Formula & System & Functional & Remark & Lowest segregation energy relative to the same kind of site in bulk RuAl (negative if bound) [eV] \\
\hline
Ru substituting for Al at the Σ7 (321)[-111] symmetric tilt grain boundary in CsCl-type RuAl & 1.0 solute atoms per nm² & DFT (r2SCAN) & not checked against measurements & -0.30 \\